Calculated properties

We ran r2SCAN on monoclinic MgSi10B2O24 in Cm and found that its volume is 18.6 Å³/atom. When monoclinic TiScN in C2/m is calculated with r2SCAN, the energy of formation is -1.40 eV/atom. When KGdCu2O4 in P4/mmm is calculated with r²SCAN+U+rVV10, the largest atomic moment is 6.88 μB, the magnetisation is 0.00 T and the lead of parallel spins over the best other order is -102 meV per magnetic atom. When Ba6Al2O9 in I4/m is calculated with r²SCAN+rVV10, the volume is 17.4 Å³/atom.